PBEsol on HSE06 geometries predicts that V_Ga–As_Ga in zinc-blende GaAs in F-43m (charge -2, spin 1/2, about Cs symmetry, nucleus: As with 4 As at 2.50 to 2.58 Å, part of the defect, 2.58 Å from the atom with the most spin) has a ⁷⁵As nuclear quadrupole coupling constant of -48.7 MHz and a N↑ − N↓ in the atom's Voronoi cell of 0.092 electrons.